Simulation summary

- Sn2Rh3Ca (space group P6/mmm), on the lattice of CaRh3Ge2: WC (remark: doubtful) electronic density of states near the Fermi level (within about 0.2 eV) 0.262 states/eV per atom
- Ni3SnS4 (space group P-43m): LDA electronic density of states near the Fermi level (within about 0.2 eV) 0.839 states/eV per atom
- In2Au5Cu (space group Pmm2): PBEsol electronic density of states near the Fermi level (within about 0.2 eV) 0.321 states/eV per atom
- Sn4Pd2Ag (space group R-3m): PBEsol (remark: doubtful) electronic density of states near the Fermi level (within about 0.2 eV) 0.349 states/eV per atom
- NiYGe (space group P63/mmc), on the lattice of LaNiGe: PBEsol electronic density of states near the Fermi level (within about 0.2 eV) 0.964 states/eV per atom, largest atomic spin magnetic moment 0.000 μ_B
- Al2FeZr6 (space group P-62m): LDA electronic density of states near the Fermi level (within about 0.2 eV) 1.133 states/eV per atom
- U2TlSe6 (space group Immm), +2.4% biaxial strain in the (001) plane: PBEsol electronic density of states near the Fermi level (within about 0.2 eV) 1.561 states/eV per atom, spin polarisation in the vicinity of the Fermi level 92.19 %, largest atomic spin magnetic moment 1.712 μ_B, strain energy Es 11.06 meV per atom, ⟨σ∥⟩ (tension positive) 2.668 GPa
- cubic TiLaO3 (space group Pm-3m), at 8 GPa: LDA electronic density of states near the Fermi level (within about 0.2 eV) 0.393 states/eV per atom
- Ti2Nb2Ge3 (space group R-3m): r²SCAN (remark: doubtful: the average over energy may be far from the value at the Fermi level itself, and can even change the other way) electronic density of states near the Fermi level (within about 0.2 eV) 0.348 states/eV per atom
- Cd5CaAs4 (space group P-3m1): SCAN electronic density of states near the Fermi level (within about 0.2 eV) 0.120 states/eV per atom
- In2CuAuSi4 (space group P3m1): r²SCAN (remark: doubtful) electronic density of states near the Fermi level (within about 0.2 eV) 0.408 states/eV per atom
- TaOsAgO6 (space group P312): LDA electronic density of states near the Fermi level (within about 0.2 eV) 0.596 states/eV per atom, spin polarisation in the vicinity of the Fermi level 4.91 %, largest atomic spin magnetic moment 0.671 μ_B